Computed values

α-cristobalite SiO2(101) with 4.9 single silanols per nm², Al atom (in CH3Al; bonded to C, and to 2 O of the surface) of the adsorbed product of the step O-AlMe2* + H → O-AlMe* + CH4 (earlier: AlMe3 monomer binds at O-H and loses Me as CH4), coverage 0.61 per nm² by r2SCAN ΔSCF on r2SCAN+rVV10 geometries (remark: its lab check passed, but had no case like this; its calibration, in a metal, may not carry over; the product may have lower forms) => Al 2p3/2 core ionization energy (relative to the vacuum level of the surface with no adsorbate, calibrated using one experimental peak) 79.48 eV
amorphous Al2O3 with 7.2 OH per nm², surface Al atom (bonded to 4 O, and to O of the adsorbate; 1.2 Å below the adsorbate-free surface's top heavy atom) beside adsorbed atomic O, coverage 0.90 per nm² by HSE06 ΔSCF on r2SCAN+rVV10 geometries (remark: one small patch, and a learned potential made the glass; the surface is metastable, as it has a lower form; its calibration, in a metal, may not carry over; at best metastable, as a reacted form is lower; a bond of the surface opens) => Al 2p3/2 core ionization energy (relative to the vacuum level of the surface with no adsorbate, calibrated using one experimental peak) 79.06 eV
bare, unpassivated NiSi(010) (space group No. 62, Pnma setting, b shortest), Al atom (bonded to 2 C and Cl, and to 2 Ni of the surface) of intact adsorbed AlMe2Cl, surface coverage 0.89 nm⁻² by PBEsol ΔSCF on r2SCAN+rVV10 geometries (remark: its lab check passed, but had no case like this; the thin slab distorts; the surface is metastable, as it has a lower form; its calibration, in a metal, may not carry over; at best metastable, as a reacted form is lower) => Al 2p3/2 BE (vs. E$_{F}$, one-point calibration to experiment) 73.16 eV
pristine aluminum (111) substrate, surface Al atom (bonded to 6 Al, and to N of the adsorbate; 0.5 Å above the adsorbate-free surface's top heavy atom) beside the adsorbed product of the step Hf(NMe2)4 → Hf(NMe2)3* + NMe2*, surface coverage 0.91 nm⁻² by r2SCAN ΔSCF on r2SCAN+rVV10 geometries (remark: its lab check passed, but had no case like this; the product may have lower forms) => Al 2p3/2 BE (vs. E$_{F}$, one-point calibration to experiment) 73.03 eV, ΔE$_{B}$(Al 2p3/2) relative to the substrate line 0.38 eV, Al 2p3/2 XPS shift due to initial-state effects, measured from the substrate's own peak 0.35 eV, final-state contribution to the Al 2p3/2 core-level shift relative to the substrate peak 0.03 eV
bare NiAl(110) surface, surface Al atom (bonded to 6 Ni and 3 Al, and to Cl of the adsorbate; 0.1 Å above the adsorbate-free surface's top heavy atom; one of 4 alike) beside intact adsorbed TiCl4, surface coverage 1.08 nm⁻² by PBEsol ΔSCF on r2SCAN+rVV10 geometries (remark: its lab check passed, but had no case like this; its calibration, in a metal, may not carry over) => Al 2p3/2 BE (vs. E$_{F}$, one-point calibration to experiment) 72.86 eV
bare AlN(10-10), surface Al atom (bonded to 3 N, and to C of the adsorbate; 0.2 Å above the adsorbate-free surface's top heavy atom) beside reacted SiHMe3 (split into C2H7Si (on Al and N) and CH3 (on Al)), coverage 1.08 per nm² by HSE06 ΔSCF on r2SCAN+rVV10 geometries (remark: its lab check passed, but had no case like this; its calibration, in a metal, may not carry over; other products may be lower) => Al 2p3/2 core ionization energy (relative to the vacuum level of the surface with no adsorbate, calibrated using one experimental peak) 77.80 eV
bare RuAl(110) surface, surface Al atom (bonded to 6 Ru and 4 Al, and to C of the adsorbate; level with the adsorbate-free surface's top heavy atom) beside intact adsorbed CH2, surface coverage 1.00 nm⁻² by RPBE ΔSCF on r2SCAN+rVV10 geometries (remark: its lab check passed, but had no case like this; its calibration, in a metal, may not carry over) => Al 2p3/2 BE (vs. E$_{F}$, one-point calibration to experiment) 72.28 eV
bare Si(100), with buckled dimers (p(2×2)), Al atom (bonded to H and 2 C, and to 3 Si of the surface) of intact adsorbed AlHMe2, coverage 0.85 per nm² by PBEsol ΔSCF on r2SCAN+rVV10 geometries (remark: its lab check passed, but had no case like this; its calibration, in a metal, may not carry over; at best metastable, as a reacted form is lower; less sure, as electrons probably drifted into a level that the hole pulls down) => Al 2p3/2 core ionization energy (relative to the vacuum level of the surface with no adsorbate, calibrated using one experimental peak) 79.41 eV
pristine rhodium (111) substrate, Al atom (bonded to C and Cl, and to 3 Rh of the surface) of intact adsorbed AlMe2Cl, surface coverage 1.01 nm⁻² by PBEsol ΔSCF on r2SCAN+rVV10 geometries (remark: its lab check passed, but had no case like this; partly dissociated, with a bond stretched by over 18%; its calibration, in a metal, may not carry over; at best metastable, as a reacted form is lower) => Al 2p3/2 BE (vs. E$_{F}$, one-point calibration to experiment) 72.75 eV
β-Si$_{3}$N$_{4}$ (0001) with surface densities of 6.0 nm⁻² for NH$_{2}$ and 6.0 nm⁻² for NH, Al atom (in C4H10AlO; bonded to O and C, and to 3 N of the surface) of the adsorbed product of the step N-H* + AlMe2(OiPr) → N-AlMe(OiPr)* + CH4, surface coverage 0.67 nm⁻² by HSE06 ΔSCF on r2SCAN+rVV10 geometries (remark: its lab check passed, but had no case like this; its calibration, in a metal, may not carry over; the product may have lower forms) => Al 2p3/2 core ionization energy (relative to the vacuum level of the surface with no adsorbate, calibrated using one experimental peak) 77.19 eV
OH-terminated 4H-SiC(0001) (one OH per surface Si atom), Al atom (bonded to 3 Cl, and to 3 O of the surface) of intact adsorbed AlCl3, surface coverage 1.02 nm⁻² by HSE06 ΔSCF on r2SCAN+rVV10 geometries (remark: its lab check passed, but had no case like this; an idealized termination; its calibration, in a metal, may not carry over) => Al 2p3/2 core ionization energy (relative to the vacuum level of the surface with no adsorbate, calibrated using one experimental peak) 79.75 eV
gaseous triethylaluminium (AlEt3), Al atom (bonded to 3 C), one molecule in free space by RPBE ΔSCF on r2SCAN+rVV10 geometries (remark: its lab check passed, but lacked some of these elements; its calibration, in a metal, may not carry over) => aluminum 2p3/2 ionisation energy referred to the vacuum level and calibrated against one measured line 78.85 eV